DFT results

crystal, space group, case, functional, remark, result
In2MoO6, P4_2/mnm, -, r²SCAN, -, elastic tensor component C13 136.6 GPa; elastic tensor component C33 377.8 GPa; elastic tensor component C44 68.33 GPa; Hill-averaged Poisson ratio 0.326; aggregate compressional wave velocity V_P 6.763 km s⁻¹; polycrystalline transverse sound velocity 3.435 km s⁻¹
PtNiSn2, P-3m1, -, PBE, -, elastic tensor component C13 81.20 GPa; elastic tensor component C33 220.8 GPa; elastic tensor component C44 66.34 GPa; Hill-averaged Poisson ratio 0.326; aggregate compressional wave velocity V_P 4.105 km s⁻¹; polycrystalline transverse sound velocity 2.084 km s⁻¹
Al3PAs2, I-4m2, -, RPBE, -, elastic tensor component C13 49.01 GPa; elastic tensor component C33 106.9 GPa; elastic tensor component C44 53.36 GPa; Hill-averaged Poisson ratio 0.246; Vickers hardness predicted by an empirical model 6.346 GPa; aggregate compressional wave velocity V_P 6.299 km s⁻¹
In3As2Sb, P3m1, -, PBEsol, doubtful, elastic tensor component C13 28.86 GPa; elastic tensor component C33 94.62 GPa; elastic tensor component C44 21.10 GPa
ordered Mg0.75Zn0.25Se, P3m1, -, LDA, -, elastic tensor component C13 37.95 GPa; elastic tensor component C33 93.01 GPa; elastic tensor component C44 14.31 GPa; Hill-averaged Poisson ratio 0.355; aggregate compressional wave velocity V_P 4.517 km s⁻¹; polycrystalline transverse sound velocity 2.141 km s⁻¹
MgZnSeTe, R3m, -, PBEsol, -, elastic tensor component C13 30.44 GPa; elastic tensor component C33 79.16 GPa; elastic tensor component C44 14.50 GPa; Hill-averaged Poisson ratio 0.333; aggregate compressional wave velocity V_P 4.018 km s⁻¹; polycrystalline transverse sound velocity 2.011 km s⁻¹
MgCdHgSe3, P3m1, -, LDA, -, elastic tensor component C13 41.84 GPa; elastic tensor component C33 76.62 GPa; elastic tensor component C44 11.06 GPa; Hill-averaged Poisson ratio 0.392; aggregate compressional wave velocity V_P 3.549 km s⁻¹; polycrystalline transverse sound velocity 1.499 km s⁻¹
HfTaC2, P4/mmm, -, PBE, -, elastic tensor component C13 117.4 GPa; elastic tensor component C33 619.4 GPa; elastic tensor component C44 184.3 GPa; Hill-averaged Poisson ratio 0.207; aggregate compressional wave velocity V_P 6.431 km s⁻¹; polycrystalline transverse sound velocity 3.910 km s⁻¹
InGa3Te2Se2, P3m1, -, r2SCAN+D3(BJ)-ATM, -, elastic tensor component C13 9.52 GPa; elastic tensor component C33 27.19 GPa; elastic tensor component C44 8.33 GPa; Hill-averaged Poisson ratio 0.243
AuIn, P4/mmm, started as P4/mmm, PBE, -, elastic tensor component C13 61.77 GPa; elastic tensor component C33 105.0 GPa; elastic tensor component C44 6.97 GPa; Hill-averaged Poisson ratio 0.450; aggregate compressional wave velocity V_P 2.566 km s⁻¹; polycrystalline transverse sound velocity 0.776 km s⁻¹
B5P3N2, R3m, -, GFN1-xTB (tight binding), -, elastic tensor component C13 106.9 GPa; elastic tensor component C33 533.3 GPa; elastic tensor component C44 146.6 GPa; Hill-averaged Poisson ratio 0.228; Vickers hardness predicted by an empirical model 22.59 GPa; aggregate compressional wave velocity V_P 11.84 km s⁻¹
Mg2CdZnS4, P3m1, in the unit cell of Mg2CdZnSe4, PBEsol, -, elastic tensor component C13 13.76 GPa; elastic tensor component C33 68.98 GPa; elastic tensor component C44 19.45 GPa; Hill-averaged Poisson ratio 0.226; aggregate compressional wave velocity V_P 4.574 km s⁻¹; polycrystalline transverse sound velocity 2.722 km s⁻¹
GaB4N5, R3m, -, GFN1-xTB (tight binding), -, elastic tensor component C13 123.5 GPa; elastic tensor component C33 625.8 GPa; elastic tensor component C44 187.0 GPa; Hill-averaged Poisson ratio 0.202; Vickers hardness predicted by an empirical model 32.72 GPa; aggregate compressional wave velocity V_P 11.54 km s⁻¹
NbAs, P63/mmc, -, PBEsol, -, elastic tensor component C13 146.4 GPa; elastic tensor component C33 351.0 GPa; elastic tensor component C44 200.2 GPa; Hill-averaged Poisson ratio 0.259; aggregate compressional wave velocity V_P 6.125 km s⁻¹; polycrystalline transverse sound velocity 3.495 km s⁻¹
MoSeTe, P6_3mc, -, optB88-vdW, -, elastic tensor component C13 12.33 GPa; elastic tensor component C33 47.18 GPa; elastic tensor component C44 12.29 GPa; Hill-averaged Poisson ratio 0.244
ScZnInO4, R3m, -, PBEsol, -, elastic tensor component C13 95.64 GPa; elastic tensor component C33 225.4 GPa; elastic tensor component C44 52.18 GPa
Zr8O13, R-3, -, PBE, -, elastic tensor component C13 106.0 GPa; elastic tensor component C33 202.8 GPa; elastic tensor component C44 77.85 GPa; Hill-averaged Poisson ratio 0.316; aggregate compressional wave velocity V_P 6.658 km s⁻¹; polycrystalline transverse sound velocity 3.450 km s⁻¹
ordered Ga0.2Sc0.8N, I4/m, -, PBEsol, -, elastic tensor component C13 121.6 GPa; elastic tensor component C33 388.8 GPa; elastic tensor component C44 160.3 GPa; Hill-averaged Poisson ratio 0.227; aggregate compressional wave velocity V_P 9.065 km s⁻¹; polycrystalline transverse sound velocity 5.389 km s⁻¹
WP, P-6m2, -, PBE, -, elastic tensor component C13 171.8 GPa; elastic tensor component C33 516.9 GPa; elastic tensor component C44 174.2 GPa
SrCu2S2, I4/mmm, -, r²SCAN, doubtful, elastic tensor component C13 50.07 GPa; elastic tensor component C33 134.9 GPa; Hill-averaged Poisson ratio 0.336; aggregate compressional wave velocity V_P 4.702 km s⁻¹; polycrystalline transverse sound velocity 2.336 km s⁻¹; elastic-constant Debye temperature T_D 298.9 K
ordered GaP0.8As0.2, R3m, -, PBEsol, -, elastic tensor component C13 38.38 GPa; elastic tensor component C33 168.3 GPa; elastic tensor component C44 45.18 GPa; Hill-averaged Poisson ratio 0.242; Vickers hardness predicted by an empirical model 7.695 GPa; aggregate compressional wave velocity V_P 5.821 km s⁻¹
NbW2Mo, P4mm, -, PBEsol, -, elastic tensor component C13 175.0 GPa; elastic tensor component C33 473.3 GPa; elastic tensor component C44 108.2 GPa; free-carrier plasma energy averaged over all directions 7.518 eV; in-plane Drude plasma frequency 7.548 eV; unscreened plasma frequency along c 7.458 eV
Li3LaPSb, P3m1, -, PBE, -, elastic tensor component C13 21.49 GPa; elastic tensor component C33 100.5 GPa; elastic tensor component C44 31.07 GPa; Hill-averaged Poisson ratio 0.217; aggregate compressional wave velocity V_P 4.652 km s⁻¹; polycrystalline transverse sound velocity 2.797 km s⁻¹
Al5InP6, P31m, -, r²SCAN, -, elastic tensor component C13 42.76 GPa; elastic tensor component C33 178.6 GPa; elastic tensor component C44 38.65 GPa; Hill-averaged Poisson ratio 0.270; Vickers hardness predicted by an empirical model 7.107 GPa; aggregate compressional wave velocity V_P 7.265 km s⁻¹
MgCdZn6S8, P-42m, -, PBE, -, elastic tensor component C13 54.07 GPa; elastic tensor component C33 87.90 GPa; elastic tensor component C44 39.08 GPa; Hill-averaged Poisson ratio 0.312; aggregate compressional wave velocity V_P 5.187 km s⁻¹; polycrystalline transverse sound velocity 2.711 km s⁻¹
beta-InSe, -, -, r2SCAN+rVV10+SOC, -, elastic tensor component C13 11.83 GPa; elastic tensor component C33 34.53 GPa; elastic tensor component C44 8.86 GPa; Hill-averaged Poisson ratio 0.271
CuGeSeTe, P4/mmm, -, PBEsol, -, elastic tensor component C13 31.81 GPa; elastic tensor component C33 125.4 GPa; elastic tensor component C44 23.34 GPa; Hill-averaged Poisson ratio 0.287; aggregate compressional wave velocity V_P 4.206 km s⁻¹; polycrystalline transverse sound velocity 2.298 km s⁻¹
CdTe, P63/mmc, -, revPBE, -, elastic tensor component C13 32.28 GPa; elastic tensor component C33 70.34 GPa; elastic tensor component C44 2.74 GPa
WMoS2Se2, P-6m2, -, PBE+D3(BJ), -, elastic tensor component C13 12.08 GPa; elastic tensor component C33 68.04 GPa; elastic tensor component C44 22.74 GPa
LiCu2Zn, P4/mmm, -, PBE, -, elastic tensor component C13 73.80 GPa; elastic tensor component C33 106.0 GPa; elastic tensor component C44 58.49 GPa; Hill-averaged Poisson ratio 0.316; aggregate compressional wave velocity V_P 4.459 km s⁻¹; polycrystalline transverse sound velocity 2.312 km s⁻¹
ordered In0.5Ga0.5S, P-3m1, -, PBE+D3(BJ), -, elastic tensor component C13 11.26 GPa; elastic tensor component C33 38.39 GPa; elastic tensor component C44 9.77 GPa
AgV2Sb3, P-4m2, -, PBEsol, -, elastic tensor component C13 61.68 GPa; elastic tensor component C33 195.8 GPa; elastic tensor component C44 53.02 GPa; maximum local spin moment 0.950 μ_B